Simulation summary

crystal	space group	system	functional	phonon thermal conductivity along the a axis [W/m·K]	LTC along the b-axis [W/m·K]	c-axis phonon thermal conductivity k_ph [W/m·K]
orthorhombic BaSrAuN	Cmcm	absolute temperature 300 K	r²SCAN+rVV10	1.7	0.43	1.0